Calculated properties

PET-OMat-S (machine-learned potential) predicts that VNi2Al3 [P4/mmm, #123] has an incompressibility of 151 GPa.

HISS gives BaSrS2O6 [R-3, #148] an incompressibility of 50 GPa.